Simulation summary

Calculations on Cs1 O8 Tl1 W2 (P-3) with r²SCAN+U (remark: the crystal is unstable) yield an energy cost of O2 loss of -3.80 eV per molecule.
Calculations on Ca7 O24 Os4 Y5 (P1) (species: O2) with r²SCAN yield an energy cost of O2 loss of 3.88 eV per molecule and a weight fraction released as O2 in the first step of 1.7 %.